Within HSE06, the Nᵢ-Ge_Ga associate in gallium mononitride (most favourable atomic arrangement for each defect charge) (remark: it may have changed its form; not checked against measurements) is found to have a Fermi level above EV at which the stable charge state changes between +1 and 0, with -2% biaxial strain in the (001) plane of 1.737 eV.